First-principles data

compound, space group, case, functional, result
IrRhP, "F-43m, #216", (100) surface plane, RPBE, DFT (RPBE) adsorption energy for H* -0.47 eV; DFT (RPBE) adsorption energy for S* -2.00 eV; RPBE adsorption energy difference E_ads(H) − E_ads(S) 1.53 eV
Cu9K2S7, "Imm2, #44", -, DFT (r2SCAN), mean atomic volume 17.3 Å³/atom
"900 °C-grown AlSb + 11% AlAs alloy (anion share 0.7, Mg dopant at 10^18.5 atoms/cm³)", -, -, HSE (33% exact exchange) with PBEsol spin-orbit shift, acceptor level above the valence band maximum 0.0360 eV
Ru2KP2, "I4/mmm, #139", -, r²SCAN+rVV10, mean atomic volume 19.7 Å³/atom